First-principles data

- ZrSc (space group No. 166): r2SCAN+D4 density 4.74 g/cm³, energy above competing phases 76 meV/atom, states at Fermi level 0.97 per eV per atom
- BiLa2Li3Te2O12 (space group No. 98): r²SCAN density 6.19 g/cm³, energy above competing phases 0 meV/atom, cohesive energy 4.87 eV/atom
- InSb2S4I (space group C2/m): r2SCAN+rVV10 density 5.00 g/cm³, energy above competing phases 35 meV/atom, cohesive energy 3.21 eV/atom
- Ti3Si2N6 (space group No. 164): r²SCAN density 4.15 g/cm³, energy above competing phases 76 meV/atom, cohesive energy 6.29 eV/atom, states at Fermi level 0.21 per eV per atom
- YGaAl2 (space group P4/mmm): r²SCAN density 4.64 g/cm³, energy above competing phases 61 meV/atom, cohesive energy 4.00 eV/atom, states at Fermi level 0.35 per eV per atom
- In4CdAg3 (space group No. 38): r2SCAN+rVV10 density 8.86 g/cm³, energy above competing phases 79 meV/atom, cohesive energy 2.64 eV/atom, states at Fermi level 0.32 per eV per atom
- GaTlO3 (space group No. 194): r²SCAN density 8.68 g/cm³, energy above competing phases 28 meV/atom, cohesive energy 4.06 eV/atom
- Ru7LiN2 (space group No. 160): r²SCAN density 10.52 g/cm³, energy above competing phases 24 meV/atom, cohesive energy 5.60 eV/atom, states at Fermi level 0.49 per eV per atom
- CsGaTe2 (space group C2/c): r2SCAN+rVV10 density 4.79 g/cm³, energy above competing phases 30 meV/atom, cohesive energy 3.07 eV/atom
- ordered PtHg0.5Cd0.5 (space group No. 139): r²SCAN density 16.88 g/cm³, energy above competing phases 45 meV/atom, cohesive energy 3.43 eV/atom, states at Fermi level 0.25 per eV per atom
- ZrN (space group No. 194): r²SCAN density 7.23 g/cm³, energy above competing phases -92 meV/atom, cohesive energy 7.18 eV/atom, states at Fermi level 0.10 per eV per atom; vs experiment: ZrN (cubic, Fm-3m): cohesive energy 7.51 eV per atom (atomization energy from thermochemical data at 298 K); ZrN (fcc, Fm-3m): density 7.09 g/cm³
- Al3B19N16 (space group No. 164): r²SCAN density 2.21 g/cm³, energy above competing phases 78 meV/atom, cohesive energy 6.52 eV/atom, states at Fermi level 0.04 per eV per atom
- W2La5O12 (space group No. 12): r2SCAN+U density 7.13 g/cm³, energy above competing phases 29 meV/atom
- ordered Cs1.5K0.5HfO3 (space group No. 26): r²SCAN density 5.97 g/cm³, energy above competing phases 16 meV/atom, cohesive energy 5.42 eV/atom
- NiCo3B2 (space group No. 28): r²SCAN density 8.29 g/cm³, energy above competing phases 30 meV/atom, cohesive energy 5.39 eV/atom, states at Fermi level 0.65 per eV per atom
- ZrSc3N4 (space group No. 221): r²SCAN density 5.07 g/cm³, energy above competing phases -3 meV/atom, states at Fermi level 0.13 per eV per atom